Calculated properties

[r²SCAN] AgCrP2S6 (P-31c) (remark: the magnetic order is undecided): net magnetic moment μ = 0.0 μ_B/atom
[r²SCAN] KNaS (Pnma): net magnetic moment μ = 0.0 μ_B/atom
[r²SCAN+rVV10] ZnGa2SnAs4(102) surface (I-42m): VBM depth below vacuum = 5.1 eV
[r²SCAN+rVV10] Ti3Fe5ZnSn3 (P3m1): cell volume per atom = 15 Å^3/atom
[HSE06] In3AlTi2Se10 (Cm): computed E_gap = 1.3 eV
[r²SCAN+U with the gap of HSE06, with independent particles] columbite-type ZnV2O6: film extinction coefficient at 248 nm = 1.94, real part of the film's complex refractive index at 248 nm = 2.79
[r²SCAN] AcPb3 (Pm-3m): bulk modulus K = 49 GPa
[r²SCAN] HgBe5I12 (C2): ε_∞ (r2SCAN) = 3.61
[r²SCAN] BePdSe2 (P-4m2): net magnetic moment μ = 0.0 μ_B/atom
[r²SCAN] D022 TaAl3(112) surface (I4/mmm): vacuum work function = 4.4 eV [expt.: TaAl3 (phase not stated): work function 3 eV (1500 K, approximate)]
[r²SCAN] arsenopyrite-type RhP2 (P21/c): ρ = 6.04 g/cm³, energy relative to the most stable decomposition products = -38 meV atom⁻¹, cohesive energy = 4.81 eV/atom [expt.: density 6.119 g/cm³ (x-ray)]
[r²SCAN] ZrSe (P63/mmc): cell volume per atom = 20 Å^3/atom
[r²SCAN] TbMgB5O10 (P21/c): cell volume per atom = 9 Å^3/atom
[r²SCANh] Rb4Hf4Ge3O16 (Pc): cell volume per atom = 20 Å^3/atom
[r²SCAN+U] Cu2Ta3NbO11 (Cc): ΔH_f = -2.7 eV/atom
[HSE06] Ag2AlBTe4 (I-4): computed min. direct gap = 2.04 eV